Calculated properties

tetragonal ScPd2Au in No. 123 / r2SCAN / reflectance at 450 nm 68 % / reflectance at 550 nm 60 % / reflectance at 633 nm 60 % / reflectance at 650 nm 59 %
La2CoIrO6 in P21/c / r²SCAN+U / elastic stiffness C11 221 GPa / elastic stiffness C12 157 GPa / elastic stiffness C13 129 GPa / elastic stiffness C22 202 GPa / elastic stiffness C23 140 GPa / elastic stiffness C33 268 GPa
trigonal LaMg2MnH8 in No. 164 / r²SCAN shifted to the HSE06 gap / calculated E_onset − Eg 0.69 eV / direct absorption onset at α = 10 μm⁻¹ 2.97 eV / α_direct at λ = 589 nm 0.00 per μm / maximum theoretical PV efficiency for a 0.5-micrometer-thick absorber (direct absorption only) 6.1 %
triclinic CoMn(PO4)2 in No. 1 / r²SCAN+U / electron effective mass me* at 5° to [101] 3.3 m₀ / electron effective mass me* at 6° to [10−1] 4.5 m₀
Sc2Ru2Si2C in C2/m / r2SCAN / interband part of Im ε(ω) at a photon energy of 3 eV 14 / interband part of Im ε(ω) at a photon energy of 5 eV 9.1
rhombohedral Ba4IrO6 in No. 167 / HSE06 / calculated minimum direct band gap 1.56 eV
monoclinic Sr3GaAl3 in No. 12 / r2SCAN / Sr 4d PDOS at EF (states/eV/Sr atom) 0.37 / Ga 4s PDOS at EF (states/eV/Ga atom) 0.007 / Ga 4p PDOS at EF (states/eV/Ga atom) 0.21 / Al 3p PDOS at EF (states/eV/Al atom) 0.43
triclinic CoCrF6 in No. 2 / r²SCAN+U / electron effective mass 11.00 m₀